Computed values

Calculations on Br migration by the interstitial mechanism in OsAl [Pm-3m] (under 1 bar of Br2, as if the solution stayed dilute and no compound formed) with r2SCAN+rVV10 + harmonic transition-state theory on rescaled r2SCAN geometries and vibrations (remark: not checked against measurements; the small cell strains the interstitial, raising its energy; the small cell strains the saddle, raising its energy) yield a log10 of the permeability in atoms/(m s) (100 °C) of -107.3, a log10 of the permeability in atoms/(m s) (400 °C) of -51.7 and a log10 of the permeability in atoms/(m s) (800 °C) of -25.9.
Calculations on C diffusing interstitially in molybdenum phosphide (MoP) [P-6m2] (in the fastest direction, within the (001) plane, under 1 bar each of CH4 and H2, as if the solution stayed dilute and no compound formed) with RPBE + harmonic transition-state theory on rescaled r2SCAN geometries and vibrations (remark: not checked against measurements) yield a log10 of the permeability in atoms/(m s) (100 °C) of -51.4, a log10 of the permeability in atoms/(m s) (400 °C) of -16.2 and a log10 of the permeability in atoms/(m s) (800 °C) of 0.3.